Computed values

We ran r2SCAN+rVV10 on an α-In2Se3-structured AlGaSSe2 monolayer ordered Se-Al-S-Ga-Se from its bottom face (the polar form is the one with its fourfold metal below, in the reversed form with its fourfold metal above, on the polar form's lattice) (remark: not checked against measurements; the polar form has no barrier to reversal) and found that its Al–Se bond length at 6-coordinated Al is 2.47 Å, its Al–S bond length at 6-coordinated Al is 2.60 Å, its Ga–S bond length at 4-coordinated Ga is 2.20 Å and its Ga–Se bond length at 4-coordinated Ga is 2.44 Å.